Simulation summary

formula  space group  system  functional  ΔE (RPBE) relative to the lower-lying structure in the trial report [meV per atom]
SrGa2Ge2O8  C2/c, No. 15  compare: structure  RPBE against the same structure relaxed again  18